| compound | system | method | result |
|---|---|---|---|
| N(CH3)3/δ-Ni2Si(100) (Ni-terminated, axes b < a < c) | - | rev-vdW-DF2 | closest N(ads)–Ni(surf) contact 2.04 angstrom; d(C–N) in the adsorbate 1.48 angstrom |
| NH2 adsorbed on bare Ni(111) | coverage 1.20 per nm², intact | RPBE | shortest bond length between an N atom of the adsorbate and an Ni atom of the surface 1.95 angstrom |